Calculated properties

| formula | symmetry | functional | result |
|---|---|---|---|
| hexagonal Ti3C2Sb | P63/mmc, No. 194 | r2SCAN | surface energy of the most stable facet and termination 0.06 J m-2; work function of the most stable termination of the lowest-energy surface 4.67 eV |
| triclinic Al23B50 (aluminum boride) | P-1, No. 2 | r2SCAN | surface energy of the most stable facet and termination 1.41 J m-2; work function of the most stable termination of the lowest-energy surface 4.63 eV |
| Ca4FeNi2C5 | C2/m | r²SCAN+rVV10 | surface energy of the most stable facet and termination 0.89 J m-2 |
| orthorhombic W3Mo5 intermetallic | Pmm2, No. 25 | r2SCAN | surface energy of the most stable facet and termination 3.04 J m-2; work function of the most stable termination of the lowest-energy surface 4.50 eV |
| tetragonal Hf4NbN5 (hafnium niobium nitride) | I4/m, No. 87 | PBEsol | surface energy of the most stable facet and termination 1.65 J m-2; work function of the most stable termination of the lowest-energy surface 2.48 eV |
| hexagonal YPd3Al2 intermetallic | P63/mmc, No. 194 | r²SCAN+rVV10 | surface energy of the most stable facet and termination 1.40 J m-2; work function of the most stable termination of the lowest-energy surface 2.80 eV |
| monoclinic BiSc6Te5 (bismuth scandium telluride) | C2/m, No. 12 | r²SCAN+rVV10 | surface energy of the most stable facet and termination 0.53 J m-2 |
| hexagonal Y6FeSb2 (yttrium iron antimonide) | P-62m, No. 189 | r²SCAN+rVV10 | surface energy of the most stable facet and termination 1.05 J m-2; work function of the most stable termination of the lowest-energy surface 3.13 eV |